Si3C (Imm2)
functional: Tersoff (force field)
cell volume per atom: 14.5 Å3/atom

AgIn5 (P4/mmm)
functional: DFT (PBEsol)
cell volume per atom: 23.7 Å3/atom

ScMnFe2Co2 (Imm2)
functional: GAM
cell volume per atom: 14.0 Å3/atom

AgAlSnTeS3 (P1)
functional: DFT (PBEsol)
cell volume per atom: 25.5 Å3/atom